PBEsol ΔSCF on r²SCAN+rVV10 geometries run on clean (110)-oriented NiAl surface, surface Ni atom (bonded to 6 Al and 4 Ni, and to Cl of the adsorbate; 0.2 Å below the adsorbate-free surface's top heavy atom; one of 2 alike) beside reacted SOCl2 (split into OS (on Al and Ni) and 2 × Cl (on Al and Ni)), at a coverage of 1.08/nm² (remark: its lab check passed, but had no case like this; other products may be lower) finished: Ni 2p3/2 core-level binding energy (CLBE, Fermi-level reference, aligned to one measured peak) = 852.52 eV, Ni 2p3/2 core-level shift with respect to the substrate line = -0.35 eV